According to r2SCAN + spin-orbit coupling, PbCdS2 (R-3m) has a valence spin splitting of 0.00 meV, a valence spin splitting coefficient α of 0.00 eV Å, a conduction spin splitting of 0.00 meV and a conduction spin splitting coefficient α of 0.00 eV Å.